At the r²SCAN+rVV10 with HSE06 band edges level, P42/mnm SnO2(100) on I4mm BaSrTi2O6(100) [perovskite (110)] shows a VBO (SnO$_{2}$ − BaSrTi$_{2}$O$_{6}$) of -0.532 eV and a CBO (SnO$_{2}$ − BaSrTi$_{2}$O$_{6}$) of -0.985 eV. According to r2SCAN, Ba3Hf2O7 (I4/mmm) has a magnetization M of 0.00 Bohr magnetons per atom. According to r²SCAN with HSE06 band edges, AlAs(110) covered by HfSi$_{2}$ (remark: this method failed a lab check: a barrier's change between two contacts on one III–V crystal; this method failed a lab check: a barrier's change between two nitrides or other such compounds on Si or Ge) has an n-SBH of 0.483 eV and a p-SBH of 1.51 eV. According to r²SCAN+rVV10, Rh(110) on a Cu(111) substrate, lattice match 3 has an interfacial work of separation of 3.74 J/m², a shortest interatomic distance across the interface of 2.42 Å and a work function of Rh minus that of Cu of -0.402 eV. According to r²SCAN+rVV10 with HSE06 band edges, monolayer GaSe on Sn(101) (remark: this method failed a lab check: a barrier's change between two contacts, against spectra) has an n-SBH of 0.760 eV and a p-SBH of 2.23 eV. At the r²SCAN+rVV10 with HSE06 band edges level, P-4m2 Si3Ge(112) [diamond structure (110)] on Fd-3m La2Hf2O7(110) shows a VBO (Si$_{3}$Ge − La$_{2}$Hf$_{2}$O$_{7}$) of 3.47 eV and a CBO (Si$_{3}$Ge − La$_{2}$Hf$_{2}$O$_{7}$) of -1.61 eV. According to HSE06 with spin–orbit coupling, the junction between Si and Si$_{0.25}$Ge$_{0.625}$Sn$_{0.125}$, (001) orientation, at the in-plane lattice constant of Si$_{0.6875}$Ge$_{0.3125}$ has a CBO (Si$_{0.25}$Ge$_{0.625}$Sn$_{0.125}$ − Si) of 0.391 eV, a VBO (Si − Si$_{0.25}$Ge$_{0.625}$Sn$_{0.125}$) of -0.897 eV, a calculated band gap E$_{g}$ of Si of 0.918 eV and a calculated band gap E$_{g}$ of Si$_{0.25}$Ge$_{0.625}$Sn$_{0.125}$ of 0.411 eV. At the r2SCAN level, TbCr$_{2}$Si$_{2}$C (P4/mmm, tetragonal) shows a volumetric mass density of 6.58 g/cc, a formation energy with respect to competing phases of -14 meV atom⁻¹ and a total density of states (TDOS) at E$_{F}$ of 0.43 per eV per atom. Experiment gives the interface of PbTe with CdTe a valence band offset of 0.135 eV (in size, (111) face, PbTe on CdTe(111)B, photoemission) and a conduction band offset of 1.145 eV (in size, (111) face, PbTe on CdTe(111)B, photoemission). According to r²SCAN+rVV10 with HSE06 band edges, the PbTe(110)/CdTe(110) heterojunction, lattice match 2 has a VBO (PbTe − CdTe) of 0.296 eV and a CBO (PbTe − CdTe) of -0.610 eV. At the r²SCAN+rVV10 level, BAs(111)A on a Ge(111) substrate, lattice match 3 shows an interfacial work of separation of 2.25 J/m² and a shortest interatomic distance across the interface of 2.06 Å. At the r²SCAN+rVV10 level, CoSi$_{2}$(111) on a GeSb$_{2}$Te$_{4}$(0001) substrate shows a shortest interatomic distance across the interface of 2.66 Å and an interfacial dipole energy of 0.859 eV. At the r²SCAN+rVV10 with HSE06 band edges level, Fm-3m NbN(100) on Pna21 CdP2(010) (remark: this method failed a lab check: a barrier's change between two metals on one substrate) shows an n-SBH of 1.33 eV and a p-SBH of 0.790 eV. According to r²SCAN+rVV10 with HSE06 band edges, P4/nmm LiOH(001) on Fd-3m Ge(100) has a VBO (LiOH − Ge) of -2.11 eV and a CBO (LiOH − Ge) of 3.41 eV. At the r²SCAN+rVV10 with HSE06 band edges level, the KMgH$_{3}$(110)/MoSe$_{2}$(0001) heterojunction, lattice match 2 shows a VBO (KMgH$_{3}$ − MoSe$_{2}$) of -0.668 eV and a CBO (KMgH$_{3}$ − MoSe$_{2}$) of 1.55 eV. At the r²SCAN+rVV10 level, Hf(10$\bar{1}$1) on an As$_{2}$Se$_{3}$(010) substrate shows a shortest interatomic distance across the interface of 2.57 Å and an interfacial dipole energy of -0.701 eV. At the r²SCAN+rVV10 level, MoS$_{2}$ monolayer in contact with Pb(110) shows an ideal work of separation (unrelaxed) of 0.448 J/m², a vertical separation d$_{z}$ at the interface of 2.96 Å, a work function Φ of the contact of 3.75 eV and a change in E$_{vac}$ after adding the 2D layer of 0.776 eV.